Br6 Na2 Pa1 [P42/mnm] | r2SCAN+rVV10 shifted to the HSE06 gap | refractive index in the long-wavelength limit 1.72 | clamped-ion dielectric permittivity ε(∞) 2.97 | index of refraction at 589 nm 1.75 | long-wavelength Δn 0.016 | birefringence Δn at 589 nm 0.017 | Abbe coefficient 38
BiO(NO3) (bismuthyl nitrate) [Pcca] | r2SCAN shifted to the HSE06 gap + spin-orbit coupling | refractive index in the long-wavelength limit 2.16 | clamped-ion dielectric permittivity ε(∞) 4.67 | index of refraction at 589 nm 2.25 | long-wavelength Δn 0.103 | birefringence Δn at 589 nm 0.115 | Abbe coefficient 18
C33H33Fe3MoO3P3 [R3] | r2SCAN+rVV10 shifted to the HSE06 gap | refractive index in the long-wavelength limit 1.90 | clamped-ion dielectric permittivity ε(∞) 3.60 | index of refraction at 589 nm 1.94 | long-wavelength Δn 0.095 | birefringence Δn at 589 nm 0.114 | Abbe coefficient 26
FrTiCl3 [C2/m] | r2SCAN+U+rVV10 shifted to the HSE06 gap | refractive index in the long-wavelength limit 1.81 | clamped-ion dielectric permittivity ε(∞) 3.29 | index of refraction at 589 nm 1.88 | long-wavelength Δn 0.115 | birefringence Δn at 589 nm 0.227 | photon energy hν at the 1 per micron onset of direct absorption 2.70 eV
Ca1 Sr5 Te6 [C2/m] | r2SCAN shifted to the HSE06 gap + spin-orbit coupling | refractive index in the long-wavelength limit 2.33 | clamped-ion dielectric permittivity ε(∞) 5.42 | index of refraction at 589 nm 2.50 | long-wavelength Δn 0.000 | birefringence Δn at 589 nm 0.000 | photon energy hν at the 1 per micron onset of direct absorption 2.98 eV
Ac1 Cl4 Na1 [I41/amd] | r2SCAN+rVV10 shifted to the HSE06 gap | refractive index in the long-wavelength limit 1.74 | clamped-ion dielectric permittivity ε(∞) 3.02 | index of refraction at 589 nm 1.76 | long-wavelength Δn 0.004 | birefringence Δn at 589 nm 0.004 | Abbe coefficient 45
As1 Gd2 Li1 S2 [Immm] | r2SCAN shifted to the HSE06 gap | refractive index in the long-wavelength limit 2.78 | clamped-ion dielectric permittivity ε(∞) 7.75 | index of refraction at 589 nm 3.53 | long-wavelength Δn 0.355 | birefringence Δn at 589 nm 1.123 | photon energy hν at the 1 per micron onset of direct absorption 1.90 eV
Ag1 B1 S2 [R3c] | r2SCAN shifted to the HSE06 gap | refractive index in the long-wavelength limit 2.26 | clamped-ion dielectric permittivity ε(∞) 5.12 | index of refraction at 589 nm 2.40 | long-wavelength Δn 0.353 | birefringence Δn at 589 nm 0.428 | Abbe coefficient 11
Zn(N3)2 (zinc azide) [P21/c] | r2SCAN+rVV10 shifted to the HSE06 gap | refractive index in the long-wavelength limit 1.90 | clamped-ion dielectric permittivity ε(∞) 3.60 | index of refraction at 589 nm 1.95 | long-wavelength Δn 0.589 | birefringence Δn at 589 nm 0.646 | Abbe coefficient 25
C5H9NO4 [Ibam] | r2SCAN+rVV10 shifted to the HSE06 gap | refractive index in the long-wavelength limit 1.61 | clamped-ion dielectric permittivity ε(∞) 2.61 | index of refraction at 589 nm 1.64 | long-wavelength Δn 0.262 | birefringence Δn at 589 nm 0.294 | Abbe coefficient 35
Ra2Ca2Bi2O [I4/mmm] | r2SCAN shifted to the HSE06 gap + spin-orbit coupling | refractive index in the long-wavelength limit 3.22 | clamped-ion dielectric permittivity ε(∞) 10.4 | index of refraction at 589 nm 3.62 | long-wavelength Δn 0.476 | birefringence Δn at 589 nm 0.409 | photon energy hν at the 1 per micron onset of direct absorption 0.35 eV
ordered Cs0.5Rb0.5Te0.5Se0.5 [P3m1] | r2SCAN+rVV10 shifted to the HSE06 gap | refractive index in the long-wavelength limit 1.99 | clamped-ion dielectric permittivity ε(∞) 3.96 | index of refraction at 589 nm 2.11 | long-wavelength Δn 0.407 | birefringence Δn at 589 nm 0.548 | photon energy hν at the 1 per micron onset of direct absorption 3.37 eV
ordered InI0.25Br0.25Cl0.5 [P2/m] | r2SCAN+rVV10 shifted to the HSE06 gap | refractive index in the long-wavelength limit 2.66 | clamped-ion dielectric permittivity ε(∞) 7.06 | index of refraction at 589 nm 2.95 | long-wavelength Δn 0.098 | birefringence Δn at 589 nm 0.187 | photon energy hν at the 1 per micron onset of direct absorption 1.53 eV
Sr2OI2 [Ibam] | r2SCAN+rVV10 shifted to the HSE06 gap | refractive index in the long-wavelength limit 1.95 | clamped-ion dielectric permittivity ε(∞) 3.78 | index of refraction at 589 nm 2.00 | long-wavelength Δn 0.022 | birefringence Δn at 589 nm 0.022 | Abbe coefficient 27
O6 Sc2 Ti1 V1 [R3] | r2SCAN+U shifted to the HSE06 gap | refractive index in the long-wavelength limit 2.41 | clamped-ion dielectric permittivity ε(∞) 5.82 | index of refraction at 589 nm 3.60 | long-wavelength Δn 0.042 | birefringence Δn at 589 nm 0.384 | photon energy hν at the 1 per micron onset of direct absorption 1.99 eV
C24H24B2O6 [P-1] | r2SCAN+rVV10 shifted to the HSE06 gap | refractive index in the long-wavelength limit 1.79 | clamped-ion dielectric permittivity ε(∞) 3.20 | index of refraction at 589 nm 1.85 | long-wavelength Δn 0.488 | birefringence Δn at 589 nm 0.581 | Abbe coefficient 16
ZnF2 (zinc difluoride) [P42/nmc] | r2SCAN shifted to the HSE06 gap | refractive index in the long-wavelength limit 1.53 | clamped-ion dielectric permittivity ε(∞) 2.33 | index of refraction at 589 nm 1.54 | long-wavelength Δn 0.019 | birefringence Δn at 589 nm 0.019 | Abbe coefficient 80; vs observed: ZnF2 (rutile, P42/mnm): refractive index = 1.497 (single crystal)
BiWSbO6 [C2] | r2SCAN shifted to the HSE06 gap | refractive index in the long-wavelength limit 2.28 | clamped-ion dielectric permittivity ε(∞) 5.18 | index of refraction at 589 nm 2.36 | long-wavelength Δn 0.056 | birefringence Δn at 589 nm 0.069 | Abbe coefficient 22
Co1 Cu2 Ga1 O4 [P-3m1] | r2SCAN+U shifted to the HSE06 gap | refractive index in the long-wavelength limit 2.48 | clamped-ion dielectric permittivity ε(∞) 6.14 | index of refraction at 589 nm 2.69 | long-wavelength Δn 0.217 | birefringence Δn at 589 nm 0.299 | photon energy hν at the 1 per micron onset of direct absorption 3.13 eV
Cu1 La1 Se3 Sn1 [Cmcm] | r2SCAN+rVV10 shifted to the HSE06 gap | refractive index in the long-wavelength limit 3.18 | clamped-ion dielectric permittivity ε(∞) 10.1 | index of refraction at 589 nm 3.87 | long-wavelength Δn 0.311 | birefringence Δn at 589 nm 0.551 | photon energy hν at the 1 per micron onset of direct absorption 1.99 eV
H1 P2 [C2/m] | r2SCAN+rVV10 shifted to the HSE06 gap | refractive index in the long-wavelength limit 2.62 | clamped-ion dielectric permittivity ε(∞) 6.89 | index of refraction at 589 nm 2.83 | long-wavelength Δn 0.519 | birefringence Δn at 589 nm 0.595 | photon energy hν at the 1 per micron onset of direct absorption 2.53 eV
Ba1 I6 Sn2 [R-3m] | r2SCAN+rVV10 shifted to the HSE06 gap | refractive index in the long-wavelength limit 2.36 | clamped-ion dielectric permittivity ε(∞) 5.55 | index of refraction at 589 nm 2.56 | long-wavelength Δn 0.100 | birefringence Δn at 589 nm 0.134 | photon energy hν at the 1 per micron onset of direct absorption 2.81 eV
C6 Cs2 Ir1 Li1 N6 [Fm-3m] | r2SCAN shifted to the HSE06 gap + spin-orbit coupling | refractive index in the long-wavelength limit 1.69 | clamped-ion dielectric permittivity ε(∞) 2.87 | index of refraction at 589 nm 1.72 | Abbe coefficient 43 | photon energy hν at the 1 per micron onset of direct absorption 6.87 eV | calculated absorption threshold measured from the band-gap energy 0.41 eV
BaLaSb2Se6 [P21/c] | r2SCAN+rVV10 shifted to the HSE06 gap | refractive index in the long-wavelength limit 3.26 | clamped-ion dielectric permittivity ε(∞) 10.6 | index of refraction at 589 nm 4.06 | long-wavelength Δn 0.486 | birefringence Δn at 589 nm 1.126 | photon energy hν at the 1 per micron onset of direct absorption 1.64 eV